| formula | space group | method | bulk modulus K [GPa] |
|---|---|---|---|
| monoclinic Ag2Cl2CsI | P2_1/m | PET-OMat-S (machine-learned potential) | 6 |